Simulation summary

formula  space group  system  theory  calculated VBM–CBM gap [eV]  experiment
1T-PtSe2  P-3m1  -3% biaxial strain in the (0001) plane  LDA+SOC  0.00  PtSe2 (1T, P-3m1): band gap = 0.62 eV (film, bilayer, scanning tunneling spectroscopy)